Simulation summary

## Ti₂SSe₃ (Pm)
rVV10 results
DOS within ~0.2 eV of EF: 0.277 states/eV per atom

## Ti₂SiC MAX phase
DFT (PBEsol) results
DOS within ~0.2 eV of EF: 0.374 states/eV per atom

## LaAgIn₃ (I4mm)
rVV10 results
DOS within ~0.2 eV of EF: 0.303 states/eV per atom

## hafnium diphosphide (P6/mmm)
DFT (PBEsol) results
DOS within ~0.2 eV of EF: 0.654 states/eV per atom
average Fermi velocity: 7.225 10⁵ m/s

## GeSi₃ (R3̄), (0001) biaxial strain, ε = +0.5%
vdW-DF-C09 results
DOS within ~0.2 eV of EF: 0.103 states/eV per atom

## TiS2 (I41/amd)
r2SCAN+D3(BJ)-ATM results
DOS within ~0.2 eV of EF: 0.118 states/eV per atom

## SrLa2Au (P4mm)
HSE03 results
DOS within ~0.2 eV of EF: 1.086 states/eV per atom

## zirconium monosilicide (Pm3̄m)
LAK results
DOS within ~0.2 eV of EF: 1.355 states/eV per atom
average Fermi velocity: 3.287 10⁵ m/s